First-principles data

Compound  Symmetry  Theory  Remark  Result  experimental value
monoclinic europium oxysulfate (Eu2O2(SO4))  C2/c  r2SCAN+D3  -  total magnetic moment per atom 1.33 μB/atom  -
TiBr2  P-3m1  RPBE  it relaxed far from the starting structure  cell parameter a 3.848 Å; lattice parameter c 7.953 Å  a = 3.629, c = 6.492 Å (CdI2 type)